Simulation summary

HSE06+SOC predicts that valence-band holes in Mg2Cd2Te3Se (C2) has a highest power factor over relaxation time (300 K) of 7.1 ×10¹⁰ W/(m K² s), a highest power factor over relaxation time (600 K) of 21 ×10¹⁰ W/(m K² s) and a highest power factor over relaxation time (900 K) of 35 ×10¹⁰ W/(m K² s).

HSE06+SOC predicts that valence-band holes in MgHfN2 (I41/amd) has a highest power factor over relaxation time (with a coefficient of at least 100 microvolt per K, 300 K) of 5.8 ×10¹⁰ W/(m K² s) and a highest power factor over relaxation time (with a coefficient of at least 100 microvolt per K, 600 K) of 22 ×10¹⁰ W/(m K² s).

HSE06+SOC gives valence-band holes in Ga4As3N (P-43m) a highest power factor over relaxation time (with a coefficient of at least 100 microvolt per K, 300 K) of 5.7 ×10¹⁰ W/(m K² s).

HSE06+SOC predicts that valence-band holes in orthorhombic silicon monophosphide has a highest power factor over relaxation time (300 K) of 5.6 ×10¹⁰ W/(m K² s), a highest power factor over relaxation time (600 K) of 14 ×10¹⁰ W/(m K² s) and a highest power factor over relaxation time (900 K) of 20 ×10¹⁰ W/(m K² s).